r2SCAN+rVV10 predicts that a surface O atom (bonded to 2 Zr, and to Hf of the adsorbate; 0.1 Å above the adsorbate-free surface's top heavy atom) beside intact adsorbed Hf(NMe2)4 on clean m-ZrO2(-111) (adsorption density 0.75 nm⁻²) has a shortest bond length O-Zr of 2.07 Å, a longest bond length O-Zr of 2.18 Å and a bond length O-Hf (to the adsorbate) of 2.18 Å.